Simulation summary

Formula; Theory; Result
TiC/2.1 nm HfO2/0.5 nm SiO2 (O-plane vacancies: 3, contact-plane vacancies: 4, 2nd plane: 2 O); our DFT code (r2SCAN); "gate threshold voltage 0.172 V; log₁₀ of the gate dielectric leakage -3.48 A/cm²; Φm,eff 4.37 eV"
TiN/2.8 nm HfO2/0.7 nm SiO2 (O-plane vacancies: 3, contact-plane vacancies: 4, 2nd plane: 4 C); drift-diffusion with the PBEsol/HSE06 barrier; "gate threshold voltage 0.623 V; Qch/q 0.867 10¹²/cm²"
NbN–HfO2–SiO2 heterostructure with 2.5 nm of HfO2, 0.4 nm of SiO2, an oxygen plane hosting 3 N and a contact plane hosting 4 Re; VASP (PBE); "gate threshold voltage 0.162 V; log₁₀ of the gate dielectric leakage -4.65 A/cm²; Qch/q 9.66 10¹²/cm²; Φm,eff 4.36 eV"
WC/HfO2(2.4 nm)/SiO2(0.7 nm) MOS structure whose oxygen plane contains 3 N; our DFT code (LDA); "gate threshold voltage 0.141 V; Qch/q 7.81 10¹²/cm²; Φm,eff 4.35 eV; interfacial separation energy 7.36 J m⁻²"
ZrN/1.8 nm HfO2/0.7 nm SiO2 gate stack with 1 Zr in the cap plane, 3 N in the oxygen plane, 4 Hf in the contact plane and 2 C in the second plane; our DFT code (LDA); "gate threshold voltage -0.231 V; Φm,eff 3.97 eV; interfacial separation energy 8.64 J m⁻²"